Simulation summary

Task: estimate the r²SCAN result for Ru at the Σ13 (510)[001] STGB in fcc Cu (area per solute atom of 0.98 nm²) (remark: only its sign was checked against measurements).
Answer: Δ(2γ_int) per solute atom in the Rice-Wang model, solute in the as-cleaved position (negative = embrittling) 0.83 eV and change in work of separation per area, solute retained at the site exposed by cleavage 0.14 J m⁻²

Task: estimate the RPBE result for tungsten at the Σ11 (113)[1-10] symmetric tilt boundary of body-centered cubic Mo (area per solute atom of 0.99 nm²) (remark: only its sign in r2SCAN was checked against measurements).
Answer: change in Griffith work of interfacial separation per solute atom (Rice-Wang, negative if embrittling), solute at the energetically preferred site on either fracture surface -0.02 eV

Q: What does r²SCAN give for W impurity at the (11-22) symmetric tilt boundary with [1-100] tilt axis in hexagonal close-packed Ru (area per solute atom of 0.95 nm²) (remark: only its sign was checked against measurements; the host has moments that may be an artifact)?
A: The Δ(2γ_int) per solute atom in the Rice-Wang model, solute in the as-cleaved position (negative = embrittling) is 0.49 eV and the change in work of separation per area, solute retained at the site exposed by cleavage is 0.08 J m⁻².